How well do first-principles methods describe A15 Mo3Si?

Lattice thermal conductivity at 300 K
- measured: 39.7 W/(m K) (thermal conductivity, 293 K)
- calculated, r2SCAN: 39 W/(m K)

Superconducting temperature
- measured: 1.3 K
- measured: 1.34 K (A15)
- calculated, r2SCAN, by Allen and Dynes formula: 0.87 K
- calculated, isotropic Eliashberg theory in PBEsol: 0.6 K
- calculated, r2SCAN: 0.77 K
- calculated, r2SCAN, by McMillan's formula: 0.86 K
- calculated, anisotropic Eliashberg theory in PBEsol: 0.6 K
- calculated, isotropic Eliashberg theory in r2SCAN: 0.8 K

Young's modulus
- measured: 294.2 GPa (293 K)
- measured: 295 GPa (A15)
- measured: 304.11 GPa
- calculated, PET-OMAD-S (machine-learned potential): 346.5 GPa
- calculated, optB86b-vdW: 338 GPa
- calculated, r2SCAN: 358 GPa
- calculated, rVV10: 325 GPa
- calculated, revPBE+D3: 384 GPa
- calculated, HSE06: 380.1 GPa
- calculated, PBEsol: 356.5 GPa
- calculated, revTPSS: 367 GPa
- calculated, PBE0: 388 GPa
- calculated, PBE: 330 GPa
- calculated, OFR2: 354 GPa
- calculated, vdW-DF-cx: 350 GPa
- calculated, PBE+D3: 362 GPa
- calculated, LDA: 363 GPa